r²SCAN+rVV10 run on TiTaSe4 (P2/m) finished: Im ε_inter at ħω = 0.5 eV = 17, Im ε_inter at ħω = 0.75 eV = 12, Im ε_inter at ħω = 1 eV = 12, Im ε_inter at ħω = 1.25 eV = 13, Im ε_inter at ħω = 1.5 eV = 13, Im ε_inter at ħω = 2 eV = 6.7
hybrid DFT (HSE06) run on monoclinic C5H12GaN (P21/c, no. 14) finished: calculated min. direct gap = 6.02 eV, calculated band-gap energy (incl. SOC) = 6.02 eV
DFT (r2SCAN) run on Y2Pt3Ge (R-3m) finished: 11 component of the elastic stiffness tensor in Voigt notation = 284 GPa, 12 component of the elastic stiffness tensor in Voigt notation = 91.5 GPa, 13 component of the elastic stiffness tensor in Voigt notation = 101 GPa, 33 component of the elastic stiffness tensor in Voigt notation = 275 GPa, 44 component of the elastic stiffness tensor in Voigt notation = 48.4 GPa, 14 component of the elastic stiffness tensor in Voigt notation = -3.7 GPa
DFT (r2SCAN) run on hexagonal Ti4BiN2S (P-6m2, no. 187) finished: avg. Bader charge (Bi) = -0.84 e, avg. Bader charge (Ti) = 1.50 e, avg. Bader charge (N) = -1.93 e, avg. Bader charge (S) = -1.32 e
DFT (r2SCAN) run on rhombohedral BiLa3K4O8 (R-3m, no. 166) finished: CBM effective mass = 2.50 m_e
hybrid DFT (HSE06) run on cubic PuPtK2O6 (Fm-3m, no. 225) (remark: In HSE06's run a moment on Pu fell from 2.06 to 0.00 μB. In many like cases that we examined, a state that kept its moment lay lower in HSE06, so this gap may be a higher state's, and far off) finished: calculated VBM–CBM gap = 1.93 eV
r²SCAN+rVV10 run on rhombohedral PaIn3Y3Se8 (R-3m, no. 166) finished: size of the spin moment per protactinium atom with spin-orbit interaction included = 0.87 μ_B
r²SCAN+rVV10 run on trigonal UAgBr6 (P-31m, no. 162) finished: avg. Bader charge (Ag) = 0.51 e, avg. Bader charge (U) = 2.24 e, avg. Bader charge (Br) = -0.46 e
DFT (r2SCAN) run on tetragonal Zn2Ir4FeTi (P4/mmm, no. 123) finished: plasma energy = 3.61 eV, root-mean-square Fermi velocity = 6.26 ×10⁵ m/s, bulk resistivity × electron mean free path = 24.4 ×10⁻¹⁶ Ω m², smallest principal plasma frequency = 3.59 eV, maximum plasma frequency = 3.62 eV, figure of merit ρλ along the optimal transport axis = 24.3 ×10⁻¹⁶ Ω m²
r²SCAN+U run on cubic Pu2LuO4 (Fd-3m, no. 227) finished: formation energy per atom = -3.30 eV per atom
DFT (r2SCAN) run on hexagonal CuLaGe (P63/mmc, no. 194) finished: Cu quadrupolar coupling constant C_Q (absolute value) = 47.9 MHz, max. NQR freq. (Cu) = 24.0 MHz, principal EFG component V_zz at the Ge site = -2.79 ×10²¹ V/m², Ge quadrupolar asymmetry parameter η_Q = 0.00, Ge quadrupolar coupling constant C_Q (absolute value) = 13.2 MHz, max. NQR freq. (Ge) = 2.20 MHz
DFT (r2SCAN) run on Sr2MgIn8 (P4/mmm) finished: Mg quadrupolar coupling constant C_Q (absolute value) = 1.71 MHz, max. NQR freq. (Mg) = 0.512 MHz